Computed values

Within r²SCAN, the Hf-Fe-Pd compound HfFe$_{4}$Pd (F$\bar{4}$3m, cubic) (sheared by +4.5% between the [110] and [001] axes) (remark: without LO-TO splitting) is found to have a maximum zone-center phonon frequency (no LO-TO splitting) of 374 cm⁻¹.

Within r²SCAN, SnGe$_{5}$N$_{8}$ (F$\bar{4}$3m, cubic) (-0.8% equibiaxial strain in (001)) (remark: without LO-TO splitting) is found to have a maximum zone-center phonon frequency (no LO-TO splitting) of 922 cm⁻¹.

Within SevenNet-l3i5 (machine-learned potential), Li$_{2}$Ga$_{2}$SeTe$_{3}$ (C2, monoclinic) (remark: without LO-TO splitting) is found to have a maximum zone-center phonon frequency (no LO-TO splitting) of 313 cm⁻¹.

Within PET-OMat-S (machine-learned potential), the nickel zinc germanide NiZnGe (Imma, orthorhombic) (remark: without LO-TO splitting) is found to have a maximum zone-center phonon frequency (no LO-TO splitting) of 290 cm⁻¹.